Calculations on Cr on Al's site in GaAl7N8 (Cm) (an ordered alloy, on the 4b site with 4 N neighbours at a mean 1.89 Å, with the pure elements as reservoirs) with r2SCAN with HSE06 band edges (remark: not checked against measurements) yield a midgap formation energy of 3.07 eV and a thermodynamically stable charge state at E$_F$ = E$_{VBM}$ + E$_g$/2 of 1 e. With rev-vdW-DF2 with HSE06 band edges, we obtain for a Pd interstitial defect in sinoite (Si$_2$ON$_2$) (Δμ$_i$ = 0 for all elements, relative to the elemental phases) (remark: a lower state may be missing; not checked against measurements) a midgap formation energy of 2.77 eV and a thermodynamically stable charge state at E$_F$ = E$_{VBM}$ + E$_g$/2 of 0.00 e. With HSE, we obtain for a Ti interstitial defect in rhombohedral YOF (R$\bar{3}$m) (Δμ$_i$ = 0 for all elements, relative to the elemental phases) (remark: a lower state may be missing; a hybrid suits this metal reservoir poorly; not checked against measurements) a midgap formation energy of 0.70 eV, a thermodynamically stable charge state at E$_F$ = E$_{VBM}$ + E$_g$/2 of 2 e, a defect formation energy of the +4 charge state for E$_F$ at the valence band edge of -10.41 eV, a defect formation energy of the +3 charge state for E$_F$ at the valence band edge of -8.24 eV, a defect formation energy of the +2 charge state for E$_F$ at the valence band edge of -5.93 eV and a defect formation energy of the +1 charge state for E$_F$ at the valence band edge of -0.80 eV. Calculations on Pb on Hf's site in HfZrO4 (P-1) (an ordered alloy, with the pure elements as reservoirs) with rev-vdW-DF2 with HSE06 band edges (remark: not checked against measurements) yield a midgap formation energy of 8.64 eV and a thermodynamically stable charge state at E$_F$ = E$_{VBM}$ + E$_g$/2 of 0.00 e. Calculations on a Cl dopant on a Se site in cristobalite-like GeSe$_2$ (I$\bar{4}$2d) (Δμ$_i$ = 0 for all elements, relative to the elemental phases) with HSE (remark: not checked against measurements) yield a midgap formation energy of 0.25 eV, a thermodynamically stable charge state at E$_F$ = E$_{VBM}$ + E$_g$/2 of 1 e, a defect formation energy of the +1 charge state for E$_F$ at the valence band edge of -0.99 eV and a defect formation energy of the -1 charge state for E$_F$ at the valence band edge of 1.78 eV. Calculations on a B interstitial defect in WO$_3$ (P2$_1$/c) (Δμ$_i$ = 0 for all elements, relative to the elemental phases) with HSE (remark: a lower state may be missing; not checked against measurements) yield a midgap formation energy of -5.92 eV, a thermodynamically stable charge state at E$_F$ = E$_{VBM}$ + E$_g$/2 of 3 e, a defect formation energy of the +3 charge state for E$_F$ at the valence band edge of -10.58 eV and a defect formation energy of the +1 charge state for E$_F$ at the valence band edge of -5.45 eV. Calculations on a Mg interstitial defect in α-GeTe (Δμ$_i$ = 0 for all elements, relative to the elemental phases) with rev-vdW-DF2 with HSE06 band edges (remark: a lower state may be missing; not checked against measurements) yield a midgap formation energy of 0.56 eV and a thermodynamically stable charge state at E$_F$ = E$_{VBM}$ + E$_g$/2 of 2 e. With HSE, we obtain for a Ta interstitial defect in CuAu-I Ga$_{0.5}$Al$_{0.5}$As (atomically ordered alloy, each species in equilibrium with its pure elemental phase) (remark: a lower state may be missing; a hybrid suits this metal reservoir poorly; not checked against measurements) a midgap formation energy of 3.63 eV, a thermodynamically stable charge state at E$_F$ = E$_{VBM}$ + E$_g$/2 of 1 e, a defect formation energy of the +2 charge state for E$_F$ at the valence band edge of 1.79 eV, a defect formation energy of the +1 charge state for E$_F$ at the valence band edge of 2.70 eV and a defect formation energy of the 0 charge state for E$_F$ at the valence band edge of 4.03 eV. With rev-vdW-DF2 with HSE06 band edges, we obtain for a Na dopant on a Si site in alpha-Si$_3$N$_4$ (P31c) (substitutional on Wyckoff site 6c, surrounded by 4 nitrogen atoms at a mean 1.74 Å, atoms taken from and returned to the pure elements) (remark: not converged with the cell's size; not checked against measurements) a midgap formation energy of 5.76 eV and a thermodynamically stable charge state at E$_F$ = E$_{VBM}$ + E$_g$/2 of -1 e. With r2SCAN+rVV10 with HSE06 band edges, we obtain for a Sb dopant on a Ge site in orthorhombic GeSe (Δμ$_i$ = 0 for all elements, relative to the elemental phases) (remark: not checked against measurements) a midgap formation energy of 0.41 eV and a thermodynamically stable charge state at E$_F$ = E$_{VBM}$ + E$_g$/2 of 1 e. With HSE, we obtain for a C dopant on a N site in ordered Sc$_{0.125}$Al$_{0.875}$N (Cm) (ordered alloy, Wyckoff 4b, NN: 3 Al + 1 Sc, d$_{avg}$ = 1.91 Å, Δμ$_i$ = 0 vs. pure elements) (remark: not checked against measurements) a midgap formation energy of 4.33 eV, a thermodynamically stable charge state at E$_F$ = E$_{VBM}$ + E$_g$/2 of -1 e, a defect formation energy of the +4 charge state for E$_F$ at the valence band edge of 1.50 eV, a defect formation energy of the +3 charge state for E$_F$ at the valence band edge of 2.01 eV, a defect formation energy of the 0 charge state for E$_F$ at the valence band edge of 4.59 eV and a defect formation energy of the -1 charge state for E$_F$ at the valence band edge of 7.01 eV. Calculations on interstitial Pt in zinc-blende InAs (F-43m) (with the pure elements as reservoirs) with r2SCAN+rVV10 with HSE06 band edges (remark: a lower state may be missing; not checked against measurements) yield a midgap formation energy of 1.39 eV and a thermodynamically stable charge state at E$_F$ = E$_{VBM}$ + E$_g$/2 of 1 e. With rev-vdW-DF2 with HSE06 band edges, we obtain for a H dopant on a N site in BN (F$\bar{4}$3m) (Δμ$_i$ = 0 for all elements, relative to the elemental phases) (remark: not checked against measurements) a midgap formation energy of 7.38 eV and a thermodynamically stable charge state at E$_F$ = E$_{VBM}$ + E$_g$/2 of 2 e. Calculations on a Mg interstitial defect in 2H-MoSe$_2$ (Δμ$_i$ = 0 for all elements, relative to the elemental phases) with r2SCAN+rVV10 with HSE06 band edges (remark: a lower state may be missing; not checked against measurements) yield a midgap formation energy of 0.21 eV and a thermodynamically stable charge state at E$_F$ = E$_{VBM}$ + E$_g$/2 of 2 e. With HSE, we obtain for a Ga dopant on a W site in 2H-WS$_2$ (P6$_3$/mmc) (Δμ$_i$ = 0 for all elements, relative to the elemental phases) (remark: a lower state may be missing; a hybrid suits this metal reservoir poorly; not checked against measurements) a midgap formation energy of 4.53 eV, a thermodynamically stable charge state at E$_F$ = E$_{VBM}$ + E$_g$/2 of -1 e, a defect formation energy of the 0 charge state for E$_F$ at the valence band edge of 4.87 eV and a defect formation energy of the -1 charge state for E$_F$ at the valence band edge of 5.32 eV. Calculations on a Mg interstitial defect in beta-Ga$_2$O$_3$ (C2/m) (Δμ$_i$ = 0 for all elements, relative to the elemental phases) with r2SCAN with HSE06 band edges (remark: a lower state may be missing; not checked against measurements) yield a midgap formation energy of -1.93 eV and a thermodynamically stable charge state at E$_F$ = E$_{VBM}$ + E$_g$/2 of 2 e. Calculations on an O dopant on a N site in ordered In$_{0.125}$Al$_{0.875}$N (Cm) (ordered alloy, Wyckoff 4b, NN: 3 Al + 1 In, d$_{avg}$ = 1.92 Å, Δμ$_i$ = 0 vs. pure elements) with rev-vdW-DF2 with HSE06 band edges (remark: not checked against measurements) yield a midgap formation energy of -2.71 eV and a thermodynamically stable charge state at E$_F$ = E$_{VBM}$ + E$_g$/2 of 1 e. With HSE, we obtain for a Ca dopant on a Ti site in anatase (TiO$_2$) (Δμ$_i$ = 0 for all elements, relative to the elemental phases) (remark: a hybrid suits this metal reservoir poorly; not checked against measurements) a midgap formation energy of 4.97 eV, a thermodynamically stable charge state at E$_F$ = E$_{VBM}$ + E$_g$/2 of -2 e, a defect formation energy of the +2 charge state for E$_F$ at the valence band edge of 4.10 eV, a defect formation energy of the 0 charge state for E$_F$ at the valence band edge of 6.35 eV and a defect formation energy of the -2 charge state for E$_F$ at the valence band edge of 8.65 eV. With HSE, we obtain for a Ni dopant on a B site in zinc-blende BP (F$\bar{4}$3m) (Δμ$_i$ = 0 for all elements, relative to the elemental phases) (remark: a hybrid suits this metal reservoir poorly; not checked against measurements) a midgap formation energy of 2.89 eV, a thermodynamically stable charge state at E$_F$ = E$_{VBM}$ + E$_g$/2 of 0.00 e, a defect formation energy of the +1 charge state for E$_F$ at the valence band edge of 2.56 eV, a defect formation energy of the 0 charge state for E$_F$ at the valence band edge of 2.89 eV, a defect formation energy of the -1 charge state for E$_F$ at the valence band edge of 4.01 eV and a defect formation energy of the -2 charge state for E$_F$ at the valence band edge of 5.85 eV. Calculations on a Mo dopant on a Hf site in monoclinic HfO$_2$ (P2$_1$/c) (Δμ$_i$ = 0 for all elements, relative to the elemental phases) with HSE (remark: a hybrid suits this metal reservoir poorly; not checked against measurements) yield a midgap formation energy of 5.70 eV, a thermodynamically stable charge state at E$_F$ = E$_{VBM}$ + E$_g$/2 of 0.00 e, a defect formation energy of the +2 charge state for E$_F$ at the valence band edge of 1.14 eV, a defect formation energy of the +1 charge state for E$_F$ at the valence band edge of 3.11 eV, a defect formation energy of the 0 charge state for E$_F$ at the valence band edge of 5.70 eV and a defect formation energy of the -1 charge state for E$_F$ at the valence band edge of 9.66 eV. Calculations on Hf on Y's site in YAG (Y3Al5O12) (Ia-3d) (with the pure elements as reservoirs) with HSE (remark: a hybrid suits this metal reservoir poorly; not checked against measurements) yield a midgap formation energy of 0.36 eV, a thermodynamically stable charge state at E$_F$ = E$_{VBM}$ + E$_g$/2 of 1 e, a defect formation energy of the +1 charge state for E$_F$ at the valence band edge of -2.79 eV and a defect formation energy of the 0 charge state for E$_F$ at the valence band edge of 2.69 eV. With r2SCAN with HSE06 band edges, we obtain for interstitial Ti in Ta3N5 (Cmcm) (with the pure elements as reservoirs) (remark: a lower state may be missing; not checked against measurements) a midgap formation energy of -3.66 eV and a thermodynamically stable charge state at E$_F$ = E$_{VBM}$ + E$_g$/2 of 4 e. Calculations on a F dopant on an O site in rutile SnO$_2$ (P4$_2$/mnm) (Δμ$_i$ = 0 for all elements, relative to the elemental phases) with HSE (remark: not checked against measurements) yield a midgap formation energy of -1.85 eV, a thermodynamically stable charge state at E$_F$ = E$_{VBM}$ + E$_g$/2 of 1 e and a defect formation energy of the +1 charge state for E$_F$ at the valence band edge of -3.28 eV. With rev-vdW-DF2 with HSE06 band edges, we obtain for a P dopant on a S site in wurtzite CdS (Δμ$_i$ = 0 for all elements, relative to the elemental phases) (remark: not checked against measurements) a midgap formation energy of 2.28 eV and a thermodynamically stable charge state at E$_F$ = E$_{VBM}$ + E$_g$/2 of -1 e.